| compound | case | theory | remark | log10 of the net turnover frequency in s⁻¹ at 150 °C, neglecting competing reactions | log10 of the net turnover frequency in s⁻¹ at 250 °C, neglecting competing reactions | log10 of the net turnover frequency in s⁻¹ at 350 °C, neglecting competing reactions | log10 of the net turnover frequency in s⁻¹ at 450 °C, neglecting competing reactions |
|---|---|---|---|---|---|---|---|
| wurtzite CoO(0001) with 5.7 bridging OH per nm² (a model of cobalt's native oxide), carrying the product of Ru(tmm)(CO)3 → C7H5O3Ru* + H* (by C-H scission, and then H2O leaves to the gas, taking the surface's OH with it) | reaction Ru(CO)3(C4H5)* + H2 → Ru(CO)2(C4H5)(H2)* + CO, 1.40 nm² cell, gas at 10 Pa | transition-state theory on optB88-vdW//r2SCAN+rVV10 | not checked against measurements; a lower path may exist; the precursor's own reaction is doubtful; this method nearly closes the oxide's gap | -12.5 | -9.6 | -7.5 | -6.1 |
| Cu2O(100) with 5.6 bridging OH per nm² (a model of copper's native oxide), carrying the product of O-H* + Mo(MeCp)(CO)2(NO) → O-Mo(CO)2(NO)* + MeCpH | reaction Mo(CO)2(NO)* + H2 → MoH(CO)2(NO)* + H* (with that H on an atom that held the fragment), 1.43 nm² cell, gas at 10 Pa | transition-state theory on rev-vdW-DF2//r2SCAN+rVV10 | not checked against measurements; the product can fall back, so it assumes a further step that takes 1 s | -9.7 | -9.7 | -9.8 | -9.8 |